Computed values

Pca2_1 ZrO2 (010) slab in vacuum (6 cation layers), polar axis ∥ c, double-sided HCl adsorption at 1 per 27 Å² per face by r²SCAN+rVV10 (remark: not checked against measurements) => average M–OH bond length for surface OH coordinated to 2 cations 2.13 Å, mean Bader charge q_B of surface OH species shared by 2 metal centres -0.68 e
freestanding Hf0.5Zr0.5O2 membrane with (211) faces and 5 cation layers, derived from the antipolar orthorhombic Pbca polymorph, cations ordered in alternating Hf and Zr planes, 4 H2O added to each face of the 90 Å² surface cell, Miller indices for a 10.0 × 5.2 × 5.1 Å cell by r²SCAN+rVV10 (remark: not checked against measurements; sensitive to the arrangement of H) => average bond length of OH bonded to 2 cations on the surface with the higher vacuum level 2.21 Å, average Bader charge of OH bridging 2 cations on the termination with the higher vacuum level -0.69 e, average bond length of H2O bonded to 1 cation on the surface with the higher vacuum level 2.28 Å, mean q_Bader of H2O bound to 1 cation (face with higher E_vac) 0.03 e
a free-standing (001) film of 6 cation layers cut from tetragonal (P42/nmc) HfO2, indexed on a 3.6 × 3.6 × 5.2 Å cell, with 1 HF taken up on each face per 25 Å² cell by r²SCAN+rVV10 (remark: not checked against measurements; the film left that phase as it relaxed, and what it became depends on the search; sensitive to the arrangement of H) => average bond length of OH bonded to 2 cations on the surface with the higher vacuum level 2.14 Å, average Bader charge of OH bridging 2 cations on the termination with the higher vacuum level -0.67 e